orthorhombic In4Ga3Sb7 (Imm2), neutral Sb vacancy defect (VSb) (site 7 of 7), 28-atom cell, from the pure elements
functional: PBEsol
defect formation energy: 2.1 eV

tetragonal Ba2CrO3F (P4/nmm), neutral Ba vacancy defect (VBa) (next to 9 O), 28-atom cell
functional: PBEsol
calculated HOMO-LUMO gap: 0.000 eV